Compound & Symmetry & Method & Remark & Formation energy [eV/atom] \\
\hline
CdZnSn$_2$Sb$_4$ & I-4 & r²SCAN+SOC & doubtful: it includes the strain energy of another functional's geometry & -0.1 \\
VMo$_4$ & R-3m & HSE06 & - & -0.1 \\
Cd$_2$ZnSeTe$_2$ & C222 & GGA-PBEsol & - & -0.4 \\
Al$_6$P$_2$As$_3$Sb & P-4m2 & PET-OMAD-S+D3(BJ) (machine-learned potential) & - & -0.3 \\
NaSrGaF$_6$ & P312 & HSE06 & - & -3.3 \\
TiGeO$_4$ & C222$_1$ & LDA & doubtful: it includes the strain energy of another functional's geometry & -2.5 \\
CdIn$_2$PbCl$_6$ & R3 & LDA & doubtful: it includes the strain energy of another functional's geometry & -1.1 \\
InAl$_3$N$_2$P$_2$ & P3m1 & AM05 & - & -0.4 \\
Zr3Ga & Pm-3n & GGA-PBEsol & - & -0.3 \\
ordered K$_{0.5}$Rb$_{1.5}$AgSb & Pm & r²SCAN & - & -0.5 \\
BeCuF4 & P21/c & WC & doubtful: it includes the strain energy of another functional's geometry & -2.2 \\
AlGa$_3$Se$_4$F$_4$ & P3m1 & rVV10 & - & -1.5 \\
MgPt$_3$Se$_8$ & R-3m & r²SCAN+D3(BJ) & - & -0.4 \\
Ta$_3$NbCN$_3$ & Pm & HSE06 & doubtful: it includes the strain energy of another functional's geometry & -1.1 \\
Ag4OBrI & I4mm & GGA-PBEsol & - & -0.2 \\
Cd$_6$S$_5$Se & C2/m & r²SCAN+SOC & - & -0.7 \\
FePTe & P2$_1$/c & GGA-PBEsol & - & -0.5 \\
AlVO$_4$ & Cmcm & AM05 & - & -2.7 \\
Al$_3$B$_2$P$_3$N$_2$ & R3m & HSE06 & doubtful: it includes the strain energy of another functional's geometry & -0.2 \\
LaRhPdAu & Pmmm & vdW-DF3-opt1 & - & -0.7 \\
InBrI$_2$ & Cm & rSCAN & doubtful: it includes the strain energy of another functional's geometry & -0.9 \\
InAl$_4$Sb$_5$ & Imm2 & GGA-PBEsol & - & -0.1 \\
Rb4K4Se3S & Pm & optB88-vdW & doubtful: it includes the strain energy of another functional's geometry & -1.2 \\
Mn3FeNi2 & P4/mmm & r²SCAN & - & -0.2 \\
LaBi$_2$O$_4$Br & P4/mmm & GGA-PBEsol & - & -2.0 \\
W$_2$MoPt & P4/mmm & GGA-PBEsol & - & -0.1 \\
TaNiCu$_2$ & P4/mmm & HSE06 & - & 0.2 \\
Ga$_7$N$_3$Sb$_2$As$_2$ & P1 & r²SCAN & - & -0.2 \\
YIrCoO$_6$ & P312 & GGA-PBEsol & not the ground state & -1.6 \\
CaSe$_2$ & C2/c & r²SCAN & - & -1.4 \\
In2Al5As4Sb3 & R3m & LDA & - & -0.3 \\
NaAsSe$_2$ & R-3m & LDA & - & -0.5 \\